{"formula": "ordered Al₀.₂₅Ga₀.₇₅As", "sg": "Pm-3m, no. 221", "xc": "SCAN", "energy of mixing from AlAs and GaAs in the Fm-3m structure [meV/atom]": 2.705}